Computed values

[r2SCAN] YMoC2 [Pnma]: density = 6.66 g/cm³, energy above competing phases = 30 meV/atom, cohesive energy = 6.60 eV/atom, states at Fermi level = 0.33 per eV per atom